Within optB88-vdW, alpha-TeO₂ [#92] is found to have a hole mass (harmonic mean over directions) of 1.748 m_e.

Within DFT-LDA, In₄O₃ [#11] is found to have a volume of 16 Å³ per atom.

K2SrGeI6 [P4/mmm] (at 1.5 GPa) was studied in HSEsol, where its theoretical smallest direct gap equals 1.744 eV.

HgGeNAs [#156] was studied in GGA-PBE (remark: doubtful), where its shear modulus (Hill average) equals 27.50 GPa, its Young's modulus (Hill average) equals 72.42 GPa, its elastic constant C11 equals 111.5 GPa, its elastic constant C12 equals 47.78 GPa, its elastic constant C13 equals 30.97 GPa and its elastic constant C33 equals 151.8 GPa.

Within GGA-PBE, Sr₂Cu₃InO₇ [#47] (at 2 GPa) is found to have a volume of 12 Å³ per atom.

Fe₃Co₂Ni [#164] was studied in DFT-LDA, where its net moment equals 1.9 μB per atom.

An isolated sheet of Tl₂ClI (+3% biaxial strain in its plane) was studied in rSCAN (remark: doubtful), where its ionization potential equals 5.5 eV.

Within GGA-PBE, CuAgTa2O6 [R32] is found to have a mean electron mass of 0.60 electron masses.